Calculated properties

AlGaIn2As3N (space group Pm, monoclinic) by GGA-PBE -> mixing enthalpy with respect to Pm In2GaAlN4 and Pm In2GaAlAs4 64.77 meV/atom